Simulation summary

Al1 Co2 Ga1 (P4/mmm) was studied in DFT (r2SCAN), where its Drude plasma energy ħΩ_p equals 4.27 eV, its rms Fermi velocity ⟨v_F²⟩^(1/2) equals 6.19 ×10⁵ m/s, its interconnect figure of merit ρλ equals 18.7 ×10⁻¹⁶ Ω m², its lowest free-carrier plasma energy equals 4.07 eV, its ħω_p (max) equals 4.66 eV and its product of resistivity and electron mean free path along the most favourable axis equals 15.3 ×10⁻¹⁶ Ω m².

Within DFT (r2SCAN), Ca2 Pd1 Pt2 (Immm) is found to have a Drude plasma energy ħΩ_p of 3.50 eV, an rms Fermi velocity ⟨v_F²⟩^(1/2) of 5.12 ×10⁵ m/s, an interconnect figure of merit ρλ of 22.7 ×10⁻¹⁶ Ω m², a lowest free-carrier plasma energy of 2.83 eV, a ħω_p (max) of 3.81 eV and a product of resistivity and electron mean free path along the most favourable axis of 17.3 ×10⁻¹⁶ Ω m².

Within DFT (r2SCAN), In1 Pd1 Y1 (Pnma) is found to have a Drude plasma energy ħΩ_p of 3.51 eV, an rms Fermi velocity ⟨v_F²⟩^(1/2) of 4.61 ×10⁵ m/s, an interconnect figure of merit ρλ of 19.9 ×10⁻¹⁶ Ω m², a lowest free-carrier plasma energy of 2.80 eV, a ħω_p (max) of 3.82 eV and a product of resistivity and electron mean free path along the most favourable axis of 16.5 ×10⁻¹⁶ Ω m².

Within DFT (r2SCAN), Mg1 Ni4 Si6 (I-42m) is found to have a Drude plasma energy ħΩ_p of 4.27 eV, an rms Fermi velocity ⟨v_F²⟩^(1/2) of 5.41 ×10⁵ m/s, an interconnect figure of merit ρλ of 15.6 ×10⁻¹⁶ Ω m², a lowest free-carrier plasma energy of 3.11 eV, a ħω_p (max) of 4.75 eV and a product of resistivity and electron mean free path along the most favourable axis of 12.7 ×10⁻¹⁶ Ω m².

Within DFT (r2SCAN), C1 Sr1 Zn1 (C2/m) is found to have a Drude plasma energy ħΩ_p of 4.18 eV, an rms Fermi velocity ⟨v_F²⟩^(1/2) of 6.13 ×10⁵ m/s, an interconnect figure of merit ρλ of 20.3 ×10⁻¹⁶ Ω m², a lowest free-carrier plasma energy of 0.94 eV, a ħω_p (max) of 5.20 eV and a product of resistivity and electron mean free path along the most favourable axis of 13.4 ×10⁻¹⁶ Ω m².

Within DFT (r2SCAN), Y6SnSe3S2 (C2/m) is found to have a Drude plasma energy ħΩ_p of 3.00 eV, an rms Fermi velocity ⟨v_F²⟩^(1/2) of 4.96 ×10⁵ m/s, an interconnect figure of merit ρλ of 29.2 ×10⁻¹⁶ Ω m², a lowest free-carrier plasma energy of 2.50 eV, a ħω_p (max) of 3.73 eV and a product of resistivity and electron mean free path along the most favourable axis of 19.6 ×10⁻¹⁶ Ω m².

Ge1 La1 Ni2 Sn1 (P4/nmm) was studied in DFT (r2SCAN), where its Drude plasma energy ħΩ_p equals 4.18 eV, its rms Fermi velocity ⟨v_F²⟩^(1/2) equals 4.46 ×10⁵ m/s, its interconnect figure of merit ρλ equals 13.2 ×10⁻¹⁶ Ω m², its lowest free-carrier plasma energy equals 3.29 eV, its ħω_p (max) equals 4.56 eV and its product of resistivity and electron mean free path along the most favourable axis equals 11.1 ×10⁻¹⁶ Ω m².

Within DFT (r2SCAN), Ca1 Pd1 Rh1 Y1 (P4mm) is found to have a Drude plasma energy ħΩ_p of 3.20 eV, an rms Fermi velocity ⟨v_F²⟩^(1/2) of 4.95 ×10⁵ m/s, an interconnect figure of merit ρλ of 27.0 ×10⁻¹⁶ Ω m², a lowest free-carrier plasma energy of 2.67 eV, a ħω_p (max) of 4.05 eV and a product of resistivity and electron mean free path along the most favourable axis of 19.0 ×10⁻¹⁶ Ω m².